Computed values

Compound  System  Functional  Remark  Gibbs energy of the eighth transition state relative to the separated reactants (Si-N breaks, 25 °C) [kJ/mol]  Gibbs energy of the product complex relative to the separated reactants (25 °C) [kJ/mol]
Si-N bond-breaking reaction in wet etching of silicon nitride by aqueous HF plus H3O⁺ (cluster model Si(NH2)3-NHSi(OH)3)  3 further explicit waters, etchant at 1 mol/L, its parts already together, associative path  PBE0-D3(BJ)/SMD//B3LYP-D4  this method missed its lab check  -100.5  -180.2